Sr4As2O (I4/mmm, tetragonal), neutral V_Sr, Sr-rich
functional: r²SCAN
formation energy: 3.74 eV

LaCd3As3 (Cmcm, orthorhombic)
functional: r²SCAN, harmonic
lowest zone-center optical phonon frequency from r2SCAN (imaginary modes shown as negative): 10 1/cm
highest zone-centre mode frequency from r²SCAN, neglecting LO–TO splitting: 227 1/cm
lowest r2SCAN vibrational frequency among modes that double the unit cell (negative for an imaginary mode): 9 1/cm
largest imaginary phonon frequency (r2SCAN, given as negative, 0 if none): 0 1/cm
highest lattice vibrational frequency from the r2SCAN meta-GGA: 239 1/cm
avg. phonon freq. (DFT, r2SCAN): 118 1/cm

Mo2SeS3 (P3m1, trigonal), neutral V_Mo
functional: r²SCAN+rVV10
change in net magnetic moment per vacancy: 0.00 μ_B

Pb5Zr2Ti3O15 (Pmm2), (021) surface
functional: r²SCAN
specific surface energy: 1.00 J/m^2

LiIn3As2S2(100) surface (P-4m2, tetragonal)
functional: r²SCAN
remark: may be polar
specific surface energy: 0.62 J/m^2

Sc4ZrN4 (R-3m, rhombohedral), neutral V_N
functional: r²SCAN
change in net magnetic moment per vacancy: 0.00 μ_B

TiV3O9 (C2/m)
functional: r²SCAN+U
enthalpy of formation: -2.55 eV per atom

Ba2CuO2Cl (R-3m, rhombohedral)
functional: derived from HSE06, and from the study of self-trapping (r²SCAN, with the carrier's self-interaction removed), with any spin-orbit correction
calculated band gap (including any spin-orbit correction) minus the self-trapped hole level depth: 2.75 eV

Bi4GeTe7 (P-3m1, trigonal)
functional: HSE06 with spin-orbit coupling
spin–orbit lowering of the HSE06 gap E_g: 0.95 eV

YNi4Pt(041) surface (Cmmm, orthorhombic)
functional: r²SCAN
work function: 4.02 eV

VSiO3(110) surface (C2/c, monoclinic)
functional: r²SCAN
remark: on (110), next to V
r2SCAN CH4* dissociation barrier: 0.65 eV
r2SCAN CH4(g) dissociative chemisorption barrier: 0.318 eV
r2SCAN saddle-point energy for CH4 dissociation: 0.32 eV

GaN, Pt_Ga
functional: r²SCAN, against HSE06's band edges
donor level below the CBM: 2.05 eV
acceptor transition level relative to the valence band maximum: 2.71 eV
ionization energy of the deepest defect level, measured from the nearer band edge: 1.15 eV